crystal	space group	system	method	remark	principal ¹⁴N hyperfine value (smallest in size) [MHz]	principal ¹⁴N hyperfine value (middle in size) [MHz]	principal ¹⁴N hyperfine value (largest in size) [MHz]	core-polarization part of the isotropic ¹⁴N hyperfine coupling [MHz]
wurtzite GaN	P63mc	Mn on Ga's site next to a vacancy of Ga, charge 0, spin 5/2, about Cs symmetry, nucleus: N with 1 Mn at 1.72 Å and 2 Ga at 1.95 Å, 1.72 Å from the atom with the most spin	HSE06 hybrid DFT	may be spin-contaminated	-0.84	-5.25	-9.94	3.76
zinc blende BN	-	C–vacancy complex (C_B–V_N), charge +1, spin 1/2, about C3v symmetry, nucleus: N with 4 B at 1.52 to 1.57 Å, 4.09 Å from the atom with the most spin, mean of 3 alike	HSE06 hybrid DFT	-	2.60	2.64	5.41	-0.68
wurtzite AlN	-	Ti–Zr complex (Ti_Al–Zr_Al), charge +1, spin 1/2, about Cs symmetry, nucleus: N with 3 Al at 1.88 to 1.93 Å, 1 Ti at 2.05 Å and 1 Zr at 2.87 Å, 2.05 Å from the atom with the most spin	HSE06 hybrid DFT	-	1.22	-4.32	-4.47	-0.90